DFT-r2SCAN run on trigonal magnesium metastannate (space group P-31c) finished: volume per atom = 11.6 Å3/atom